Computed values

[LAK on r²SCAN geometries] a-InGaZnO4 obtained at a quenching rate of 270 K ps⁻¹, O atom (bonded to 3 In at 2.05 to 2.10 Å), defect-free quenched configuration #1 (remark: such values missed their lab check; a learned potential made the glass): C_Q (e²qQ/h) of ¹⁷O = 3.74 MHz
[HSE06 on r²SCAN geometries] amorphous In-Ga oxide (In:Ga = 1:1), O atom (bonded to 3 In and 1 Ga; 2.94 Å from the defect) at interstitial H (charge -1; as a hydroxyl; nearest metals Ga at 2.4 Å, Ga at 2.5 Å, In at 2.7 Å, In at 2.7 Å and Ga at 2.7 Å) (remark: such values missed their lab check; a learned potential made the glass; metals trap two of the electrons, and in HSE06 such forms are almost never as stable as charge +1; includes a lasting rearrangement of the glass): C_Q (e²qQ/h) of ¹⁷O = -3.36 MHz
[r2SCAN] In-Zn-O in the amorphous phase (In:Zn at. ratio 2:1), O atom (bonded to 4 In; 2.85 Å from the defect) at an O vacancy holding one H (charge +1; as H on metal; the missing O was bonded to 3 In; nearest metals In at 1.8 Å, In at 2.1 Å, In at 3.5 Å, In at 3.6 Å and In at 3.6 Å) (remark: such values missed their lab check; a learned potential made the glass; includes a lasting rearrangement of the glass): C_Q (e²qQ/h) of ¹⁷O = 2.83 MHz, quadrupolar asymmetry = 0.52
[r²SCAN+rVV10] methylated a-SiO2 representing SiOCH, with surface densities of 2.8 nm⁻² for Si-CH3 and 1.4 nm⁻² for OH, inhibitor layer of ethanol (bound by EtOH → C2H5O* + H*, opening a bond of the surface), 1.45 nm² supercell, coverage of 0.7 molecules/nm² (remark: one patch of a glass that a learned potential made; sensitive to the site; the slab may have a lower form; this layer may not form): slab highest occupied molecular orbital (HOMO) energy, E − E_vac = -7.09 eV, conduction-band edge of the slab with respect to the vacuum level = -1.10 eV
[scalar-relativistic r²SCAN] sulfur–hafnium neutral-atom pair in isolation, μ < 0 if Hf is δ−, lowest-energy electronic solution found: dipole moment μ at an interatomic distance of 0.6 Å = 2.94 D, dipole moment μ at an interatomic distance of 0.7 Å = 2.80 D, dipole moment μ at an interatomic distance of 0.8 Å = 2.49 D, dipole moment μ at an interatomic distance of 0.9 Å = 0.74 D, dipole moment μ at an interatomic distance of 1 Å = 1.19 D, dipole moment μ at an interatomic distance of 1.1 Å = 0.74 D
[rev-vdW-DF2] ZrCp(NMe2)3 adsorbed on bare CoSi2(111), ending in a Si-Co-Si trilayer, molecularly adsorbed at 0.91 per nm²: shortest N-Si bond length between adsorbate and surface = 1.88 Å
[PBE0-D3(BJ)//ωB97X-D3(BJ)] the gas-phase dissociative ionization e⁻ + Ta(SiMe3)F4 → Ta(SiMe3)F3 + F⁺ + 2 e⁻ (remark: not checked against measurements): thermodynamic threshold (T = 0 K) = 23.41 eV
[ωB97X-D3(BJ)] gaseous ZrF4(NH3)⁺, doublet, in loosely held pieces, cation of: amminetetrafluorozirconium: d_min(Zr–F) = 1.877 Å, R_Zr–N = 4.575 Å